HSE06 on r2SCAN geometries predicts that an O atom (bonded to 2 In and 1 Ga; 2.84 Å from the defect) at an O vacancy (charge +2; the missing O was bonded to 3 Ga; nearest metals Ga at 1.8 Å, Ga at 2.1 Å, Ga at 2.3 Å, In at 2.8 Å and Ga at 3.3 Å) in amorphous In-Ga-Zn oxide (In:Ga:Zn = 1:4:1) (remark: such values missed their lab check; a learned potential made the glass; includes a lasting rearrangement of the glass) has a quadrupole coupling C_Q of ¹⁷O of 6.11 MHz.
LAK on r2SCAN geometries gives an O atom (bonded to 1 In and 2 Zn; 3.18 Å from the defect) at interstitial H (charge +1; as a hydroxyl; nearest metals Zn at 2.5 Å, In at 2.6 Å, In at 2.7 Å, In at 3.1 Å and Ga at 3.2 Å) in a-In–Ga–Zn–O with cation ratio In:Ga:Zn = 5:1:6 (remark: such values missed their lab check; a learned potential made the glass) a quadrupole coupling C_Q of ¹⁷O of 4.00 MHz.